DFT results

PBE0 gives a hafnium–sodium defect pair (Hf$_\text{Si}$–Na$_\text{i}$) in alpha-quartz O$_2$Si (space group P3$_2$21, no. 154) (remark: the host may rearrange around Hf_Si–Na_i(-1); the host may rearrange around Na_i(-1)) a pair binding energy for Hf$_\text{Si}$[0] + Na$_\text{i}$[-] ⇌ (Hf$_\text{Si}$-Na$_\text{i}$)[-] (isolated defects minus complex) of 1.13 eV.
r2SCAN with HSE06 band edges predicts that Ba vacancy in BaSi4O9 (space group P-6c2) (remark: further charges may be stable) has a number of unpaired electrons in the -1 charge state of 1 and a number of unpaired electrons in the -2 charge state of 0.00.
r2SCAN+rVV10 gives TaTe$_2$ (space group P6$_3$/mmc, no. 194) (layer: kind 1 of 2) a monolayer thickness between outermost atomic centers of 3.60 Å, a layer strain upon isolation from the bulk of 0.0 %, an interlayer spacing in the crystal of 6.91 Å and a shortest interlayer contact of 3.93 Å.
r2SCAN with HSE06 band edges gives P vacancy in 2-MnP4 (space group P-1) (site 2i at 0.3 0.65 0.42) (remark: further charges may be stable) a number of unpaired electrons in the 0 charge state of 1, a number of unpaired electrons in the -2 charge state of 1 and a number of unpaired electrons in the -3 charge state of 2.